Simulation summary

With r2SCAN+U shifted to the HSE06 gap, we obtain for trigonal F6 Na1 Tl1 W1 (P-31c, #163) a long-wavelength refractive index of 1.58, an optical permittivity ε_opt of 2.49, a 589 nm refractive index of 1.60, a birefringence Δn at long wavelengths of 0.005, a birefringence (λ = 589 nm) of 0.007 and a direct-transition absorption onset at α = 1 × 10⁴ cm⁻¹ of 3.73 eV.
Calculations on orthorhombic K1 P2 Pt1 Rb1 (Cmcm, #63) with r2SCAN+rVV10 shifted to the HSE06 gap yield a long-wavelength refractive index of 2.87, an optical permittivity ε_opt of 8.21, a 589 nm refractive index of 3.27, a birefringence Δn at long wavelengths of 0.815, a birefringence (λ = 589 nm) of 0.812 and a direct-transition absorption onset at α = 1 × 10⁴ cm⁻¹ of 1.31 eV.
Calculations on rhombohedral Br3 Re1 (R-3m, #166) with r2SCAN+rVV10 shifted to the HSE06 gap yield a long-wavelength refractive index of 2.60, an optical permittivity ε_opt of 6.74, a 589 nm refractive index of 2.46, a birefringence Δn at long wavelengths of 0.102, a birefringence (λ = 589 nm) of 0.699 and a direct-transition absorption onset at α = 1 × 10⁴ cm⁻¹ of 1.48 eV.
Calculations on triclinic Ca5 Ge3 O11 (P-1, #2) with r2SCAN shifted to the HSE06 gap yield a long-wavelength refractive index of 1.75, an optical permittivity ε_opt of 3.05, a 589 nm refractive index of 1.77, a birefringence Δn at long wavelengths of 0.023, a birefringence (λ = 589 nm) of 0.024 and an Abbe no. of 49.
With r2SCAN shifted to the HSE06 gap, we obtain for Gd2S3-type Y2O3 (Pnma) a long-wavelength refractive index of 2.02, an optical permittivity ε_opt of 4.10, a 589 nm refractive index of 2.06, a birefringence Δn at long wavelengths of 0.053, a birefringence (λ = 589 nm) of 0.056 and an Abbe no. of 41. Experiment gives Y2O3 (Ia-3) a refractive index of 1.915 (single crystal, at 570 nm, 300 K) and an electronic permittivity of 3.64.
With r2SCAN+rVV10 shifted to the HSE06 gap, we obtain for orthorhombic Ba2 Bi2 Mg1 (Cmc2_1, #36) a long-wavelength refractive index of 3.22, an optical permittivity ε_opt of 10.4, a 589 nm refractive index of 4.11, a birefringence Δn at long wavelengths of 0.037, a birefringence (λ = 589 nm) of 0.411 and a direct-transition absorption onset at α = 1 × 10⁴ cm⁻¹ of 1.11 eV.
Calculations on monoclinic Ba1 F6 Mg1 Rb2 (P2_1/c, #14) with r2SCAN shifted to the HSE06 gap yield a long-wavelength refractive index of 1.45, an optical permittivity ε_opt of 2.11, a 589 nm refractive index of 1.46, a birefringence Δn at long wavelengths of 0.002, a birefringence (λ = 589 nm) of 0.002 and an Abbe no. of 97.
With r2SCAN shifted to the HSE06 gap, we obtain for HfTi2Pd4Sb4 (I-42m) a long-wavelength refractive index of 4.16, an optical permittivity ε_opt of 17.3, a 589 nm refractive index of 5.22, a birefringence Δn at long wavelengths of 0.000, a birefringence (λ = 589 nm) of 0.754 and a direct-transition absorption onset at α = 1 × 10⁴ cm⁻¹ of 1.52 eV.
Calculations on NiTaO4 (I41md) with r2SCAN+U shifted to the HSE06 gap yield a long-wavelength refractive index of 2.72, an optical permittivity ε_opt of 7.42, a 589 nm refractive index of 3.86, a birefringence Δn at long wavelengths of 0.113, a birefringence (λ = 589 nm) of 0.181 and a direct-transition absorption onset at α = 1 × 10⁴ cm⁻¹ of 2.14 eV.
Calculations on BaCu(TeO3)2 (C2/c) with r2SCAN shifted to the HSE06 gap yield a long-wavelength refractive index of 1.86, an optical permittivity ε_opt of 3.46, a 589 nm refractive index of 1.90, a birefringence Δn at long wavelengths of 0.128, a birefringence (λ = 589 nm) of 0.146 and an Abbe no. of 32.
Calculations on triclinic B4 Bi4 O14 (P-1, #2) with r2SCAN shifted to the HSE06 gap yield a long-wavelength refractive index of 2.05, an optical permittivity ε_opt of 4.20, a 589 nm refractive index of 2.14, a birefringence Δn at long wavelengths of 0.173, a birefringence (λ = 589 nm) of 0.259 and a direct-transition absorption onset at α = 1 × 10⁴ cm⁻¹ of 1.86 eV.
With r2SCAN+rVV10 shifted to the HSE06 gap, we obtain for SbF3 (Imm2) a long-wavelength refractive index of 1.69, an optical permittivity ε_opt of 2.84, a 589 nm refractive index of 1.71, a birefringence Δn at long wavelengths of 0.108, a birefringence (λ = 589 nm) of 0.118 and an Abbe no. of 40. In the lab, SbF3 (Ama2) shows a refractive index of 1.62 (at 589 nm, middle principal value).